First-principles data

Calculations on a shorted capacitor of tetragonal (P4mm) PbZr0.5Ti0.5O3 (001) between Cr(001) electrodes (17 cation planes thick, ending in (Zr,Ti)O2, ordered alloy, bcc Cr strained to fit the film, abrupt single-domain model, at the interface that the polarization points toward) with r²SCAN+rVV10 (remark: not checked against measurements) yield an areal density of contacts from the film's O to the electrode's Cr of 12.6 per nm², a shortest length of contacts from the film's O to the electrode's Cr of 2.01 Å, a mean length of contacts from the film's O to the electrode's Cr of 2.01 Å, an areal density of contacts from the film's Ti to the electrode's Cr of 15.7 per nm², a shortest length of contacts from the film's Ti to the electrode's Cr of 2.61 Å and a mean length of contacts from the film's Ti to the electrode's Cr of 2.70 Å.